| Compound | Space group | Case | Theory | Remark | Work function [eV] |
|---|---|---|---|---|---|
| monoclinic Hf$_{4}$S | P2/c | (0 0 1)-oriented surface, film thickness 11.4 Å | DFT-PBEsol | - | 3.28 |
| Pd5Te2 | C2/m | (001) surface, 11.8 Å film | DFT-HSE06 | doubtful: a label or description may not fit the structure that was computed | 4.69 |
| CaYPt2 | P4/mmm | (110) surface, 12.2 Å film | vdW-DF-C09 | - | 2.82 |
| trigonal NiSiP$_{2}$ | P3m1 | (11$\bar{2}$0)-oriented surface, film thickness 6.9 Å | DFT-r2SCAN | - | 5.35 |
| tetragonal NbCu$_{2}$ | I4/mmm | (1 0 1)-oriented surface, film thickness 10.5 Å | DFT-PBEsol | - | 4.52 |
| cubic Co$_{3}$Ni | Pm$\bar{3}$m | (1 1 1)-oriented surface, film thickness 8.0 Å | DFT-HSE06 | doubtful: the cells may be in different spin or electronic states, so their differences needn't come from the stated change | 4.47 |
| orthorhombic Hf$_{2}$Nb$_{2}$CN$_{2}$ | Imm2 | (0 1 0)-oriented surface, film thickness 11.1 Å | DFT-r2SCAN | - | 3.20 |
| tetragonal Y$_{2}$IrSi$_{2}$ | P4/mbm | (1 0 0)-oriented surface, film thickness 6.4 Å | r2SCAN+SOC | - | 3.39 |
| tetragonal IrCu$_{8}$ | I4/mmm | (1 0 0)-oriented surface, film thickness 7.6 Å | DFT-r2SCAN | - | 4.45 |
| tetragonal NbRu$_{2}$Fe | P4/mmm | (1 1 0)-oriented surface, film thickness 8.8 Å | mBEEF | - | 4.68 |
| HfPd$_{3}$ | - | (0001) slab, t ≈ 12 Å, outermost Pd atoms replaced with Pt | DFT-PBEsol | - | 5.29 |
| tetragonal Ta$_{3}$Nb$_{4}$Mn | P4/mmm | (1 1 0)-oriented surface, film thickness 11.3 Å | DFT-HSE06 | doubtful: the cells may be in different spin or electronic states, so their differences needn't come from the stated change | 4.65 |